{"compound": "pair of neutral Mg and Sr atoms in vacuum", "system": "lowest electronic state found, classical scattering by the repulsive part of the potential, Mg striking Sr at rest, by laboratory energy", "method": "scalar-relativistic r²SCAN", "remark": "not checked against measurements", "nuclear stopping cross-section S_n(E) at E = 128 eV [eV Å²]": 165, "nuclear stopping cross-section S_n(E) at E = 383 eV [eV Å²]": 264, "nuclear stopping cross-section S_n(E) at E = 1277 eV [eV Å²]": 427, "nuclear stopping cross-section S_n(E) at E = 3832 eV [eV Å²]": 585}
{"compound": "Ta_5 cluster on α-Al2O3(0001) hydroxylated with 15.3 bridging OH per nm²", "system": "lowest form found, unreacted with the surface", "method": "rev-vdW-DF2", "remark": "the same calculation in r2SCAN+rVV10 missed its lab check; rests on an intact structure that is metastable against reacting with the surface", "energy released per atom when isolated adatoms aggregate into the cluster (positive if exothermic) [eV]": 3.75, "ΔE for detaching one adatom to infinite separation on the surface [eV]": 5.01, "E/atom above the bulk metal [eV]": 3.04, "average binding energy per atom of the supported cluster, free-atom reference (positive = bound) [eV]": 5.22, "E_3 + E_2 − E_N (adsorbed clusters, N the total number of atoms) [eV]": 6.70}
{"compound": "gas-phase reaction ZrMe → Zr + Me", "method": "ωB97M(2)//PBE0-D3(BJ)", "remark": "not checked against measurements; a ground state's spin is unsure; spin-orbit coupling is treated only roughly", "enthalpy of bond dissociation at 298 K [kJ/mol]": 248.1}
{"compound": "pair of neutral Ar and Re atoms in vacuum", "system": "lowest electronic state found", "method": "scalar-relativistic r²SCAN", "energy of the HOMO with the atoms 0.3 Å apart [eV]": -5.84, "energy of the HOMO with the atoms 0.35 Å apart [eV]": -5.59, "energy of the HOMO with the atoms 0.4 Å apart [eV]": -5.29, "energy of the HOMO with the atoms 0.45 Å apart [eV]": -5.29, "energy of the HOMO with the atoms 0.5 Å apart [eV]": -5.45, "energy of the HOMO with the atoms 0.6 Å apart [eV]": -5.85}
{"compound": "gas-phase dissociation Al(OiPr) → Al + OiPr", "method": "B2GP-PLYP-D3(BJ)//ωB97X-D3(BJ)", "remark": "not checked against measurements", "BDE at 0 K [eV]": 5.14}
{"compound": "amorphous Ga-Zn oxide (Ga:Zn = 1:5)", "system": "O atom (neighbours Zn at 1.91 Å (which has 4 O), Zn at 1.96 Å (4 O), Zn at 2.01 Å (4 O), Zn at 2.02 Å (4 O); 3.06 Å from the defect) at an O vacancy (charge +1; the missing O was bonded to 4 Zn; nearest metals Zn at 2.0 Å, Zn at 2.0 Å, Zn at 2.1 Å, Zn at 2.2 Å and Zn at 2.8 Å)", "method": "DFT (r2SCAN)", "remark": "a learned potential made the glass; it may ionize in a larger cell; this form is never the stable one in HSE06", "site-projected s spin magnetisation (PAW sphere) [electrons]": 0.006, "atomic p spin population (PAW sphere) [electrons]": 0.031}
{"compound": "Sn on the Si site at the Σ11 (113)[1-10] symmetric tilt grain boundary in fluorite CoSi2", "system": "one solute atom per 0.94 nm²", "method": "DFT (r2SCAN)", "remark": "not checked against measurements; the host has moments that may be an artifact; the fracture surfaces are metastable", "change in Griffith work of interfacial separation per solute atom (Rice-Wang, negative if embrittling), solute at the energetically preferred site on either fracture surface [eV]": -1.42, "W_sep(segregated) − W_sep(clean), solute at the lowest-energy site on either fracture surface [J/m^2]": -0.24, "free-surface segregation energy ΔE_seg^FS in CoSi2, relative to the solute on a substitutional bulk site, for the most stable site on either fracture surface (negative = segregation favored) [eV]": -2.37}
{"compound": "reaction 2 NiCp2(g) + Si3H8(g) → Ni2Si(s) + 2 cyclo[CH(SiH3)CHCHCHCH](g) + 2 CpH(g)", "method": "CCSD(T) with measured sublimation enthalpies and rev-vdW-DF2's formation energy of the solid", "Δ_rH(298 K) [eV]": -2.46}
{"compound": "aqueous cleavage of the B-N bond of B(OH)2-NHB(NH2)2 (a cluster model of boron nitride) by HF with H3O⁺", "system": "3 further explicit waters, etchant at 1 mol/L, its parts already together, an alternative to the lowest path found, associative path", "method": "ωB97M-V/C-PCM//B3LYP-D4", "remark": "this method missed its lab check", "maximum Gibbs energy rise from the reactants or any minimum to a later transition state at 25 °C [kJ/mol]": 66.5}
{"compound": "Au", "space_group": "Fm-3m, no. 225", "system": "Ca_Au at the unstable stacking fault along the 1/6[11-2] slip path on (111)", "method": "DFT (r2SCAN)", "remark": "not checked against measurements", "segregation energy at the site closest to the fault plane (negative = bound) [eV]": -0.083, "change in fault energy per 1% of sites, estimated for a dilute random solid solution [mJ/m²]": -1.9}
{"compound": "fragmentation of adsorbed CCHCHCHC into CHCHC and CHC adspecies on Al-terminated Al3Ta(110)", "method": "r²SCAN+rVV10//rev-vdW-DF2", "remark": "not checked against measurements", "ΔE_r (each adsorbed species calculated separately) [eV]": 0.50}
{"compound": "Si(SiH3)F2-SiH3 + 2 HF (aqueous Si–Si cleavage, Si cluster model)", "system": "3 further explicit waters, etchant at 1 mol/L, its parts already together, an alternative to the lowest path found, associative path", "method": "LC-ωPBE-D3(BJ)/SMD//B3LYP-D4", "remark": "this method missed its lab check; the vibrations don't confirm a saddle", "maximum Gibbs energy rise from the reactants or any minimum to a later transition state at 25 °C [kJ/mol]": 108.2}
{"compound": "the reactant complex of the gas-phase protolysis MoOCl4 + CH3CH(CH3)OH → MoO(CH3CH(CH3)O)Cl3 + HCl", "system": "singlet", "method": "ωB97X-D3(BJ)", "ΔS with respect to the free reactants at 298 K and 1 bar [J/(mol K)]": -161.7, "total Hirshfeld charge of the reactant 1 fragment [e]": -0.15}
{"compound": "reaction Ti(CH3)CpCl2* → TiCpCl2* + CH3* on Al-terminated γ-TiAl(110)", "method": "harmonic transition-state theory on RPBE//rev-vdW-DF2", "remark": "the barrier may be far too high, as the path may not begin at the reactant's lowest pose; DFT didn't follow the whole path", "log10 of the forward rate constant in s⁻¹ at 200 °C": 8.1, "log10 of the forward rate constant in s⁻¹ at 300 °C": 8.9, "log10 of the forward rate constant in s⁻¹ at 400 °C": 9.5}
{"compound": "amorphous indium gallium zinc oxide with an atomic ratio of In:Ga:Zn = 2:1:1", "system": "Zn atom (neighbours O at 1.84, 1.87 and 1.98 Å; nearest metal Zn at 2.87 Å; 2.41 Å from the defect) at an O vacancy (charge +2; the missing O was bonded to 2 In, 1 Ga and 1 Zn; nearest metals In at 2.1 Å, Zn at 2.4 Å, Ga at 2.4 Å, In at 2.7 Å and In at 3.5 Å)", "method": "DFT (r2SCAN)", "remark": "not checked against measurements; a learned potential made the glass; the structure isn't a minimum in HSE06; without the cell's charged background, about 0.2 eV higher per unit of positive charge; with the core hole its sign may differ", "initial-state zinc 1s core-electron binding energy minus its mean value in the film without defects [eV]": 0.75, "initial-state Zn 1s core-level shift (CLS) from the same atom's binding energy in the pristine structure [eV]": 1.21}
{"compound": "N2O on the (0001) surface of ruthenium precovered with 7.9 CO species per nm²", "system": "1.02 nm² cell", "method": "rev-vdW-DF2", "remark": "this method missed its lab check on clean surfaces; an adsorbed state may be short-lived", "weakening of adsorption relative to the clean surface (positive if weaker) [eV]": 0.36}
{"compound": "silylated SiO2 (α-cristobalite, (101) face) with 2.4 –OSi(CH₃)₃ and 2.4 residual OH per nm²", "system": "F atom (bonded to Si of the surface) of reacted NF3 (split into CH3F2N (with CH3 from the slab, with no bond to the surface) and F (on Si)), coverage 0.61 per nm²", "method": "r²SCAN ΔSCF on r²SCAN+rVV10 geometries", "remark": "its lab check passed, but had no case like this; one of several forms of this termination; other products may be lower", "F 1s binding energy (referenced to the vacuum level of the adsorbate-free surface, calibrated to one measured line) [eV]": 691.01}
{"compound": "lone Al atom on a substrate-free pristine 1H-WS2 single layer", "method": "HSE06+rVV10 on r²SCAN+rVV10 geometries", "remark": "not checked against measurements", "penetration barrier through the sheet from the landing site [eV]": 4.04}
{"compound": "gas-phase reaction BiCl2(NCO) → BiCl2 + NCO", "method": "a collision-limit estimate on CCSD(T)//PBE0-D3(BJ)", "remark": "not checked against measurements", "log10 k_∞ (s⁻¹), upper bound, 200 °C": -13.3, "log10 k_∞ (s⁻¹), upper bound, 300 °C": -7.8, "log10 k_∞ (s⁻¹), upper bound, 400 °C": -3.9}
{"compound": "a-Si3N4 with 4.3 NH2/nm² and 4.3 NH/nm²", "system": "reaction N-H* + MoO2Cl2 → N-MoO2Cl* + HCl at a full inhibitor layer of benzoic acid (bound by PhCOOH + NH2* → C7H5O2* + NH3; 4.3 per nm²), less one molecule per cell,, 1.16 nm² cell", "method": "optB88-vdW//r²SCAN+rVV10", "remark": "not checked against measurements; its edge-sharing tetrahedra may be unusually reactive; one patch of a glass that a learned potential made; the slab has a lower form", "ΔE, separated reactants → adsorbed products [eV]": 0.18, "reaction energy from the separated reactants to the separated products [eV]": 0.07}
{"compound": "amorphous indium gallium zinc oxide with an atomic ratio of In:Ga:Zn = 3:1:2", "system": "Zn atom (bonded to 5 O at 1.93 to 2.26 Å), defect-free, quenched sample 6", "method": "LAK on r²SCAN geometries", "remark": "such values missed their lab check; a learned potential made the glass", "zinc-67 quadrupolar coupling C_Q [MHz]": 14.5}
{"compound": "clean TiN(100)", "system": "reaction [C2H3O2]* + Ru(C6H6)(chd) → [C2H3O2]Ru(C6H6)* + chd (Ru(C6H6)(chd) = (benzene)(1,3-cyclohexadiene)ruthenium) at a full inhibitor layer of acetic acid (bound by AcOH → C2H3O2* + ½ H2; 5.6 per nm²), less one molecule per cell,, 1.78 nm² cell", "method": "optB88-vdW//r²SCAN+rVV10", "remark": "not checked against measurements; from a constrained structure, not a true saddle; its electronic state is in doubt", "ΔE_TS (vs. separated reactants) [eV]": 2.86, "surface reaction barrier starting from the adsorbed state [eV]": 4.09}
{"compound": "Al2 Au1", "space_group": "Fm-3m, no. 225", "system": "V_Au–N complex", "method": "DFT (r2SCAN)", "remark": "not checked against measurements", "log10 of the vacancy concentration per host atom required to trap 50% of the N at 100 °C": -33.7, "log10 of the vacancy concentration per host atom required to trap 50% of the N at 400 °C": -18.7, "log10 of the vacancy concentration per host atom required to trap 50% of the N at 800 °C": -11.7}
{"compound": "periodic bulk crystal of HfF4", "space_group": "C2/c", "system": "etch reaction HfF4(s) + 3 H2(g) → HfH3F(g) + 3 HF(g)", "method": "rev-vdW-DF2//r²SCAN+rVV10", "remark": "only r2SCAN+rVV10 has a lab check's verdict", "overall reaction energy per removed atom [eV]": 8.80}